At the PW6B95-D3(BJ)//ωB97X-D3(BJ) level, the exchange reaction Si(CH3)3(N(CH3)2) (g) + AlH3 (g) → SiH(CH3)2(N(CH3)2) (g) + AlH2(CH3) (g) (remark: not checked against measurements) shows a 298 K activation enthalpy for the singlet channel measured from the separated-reactant asymptote of 53.6 kJ mol⁻¹.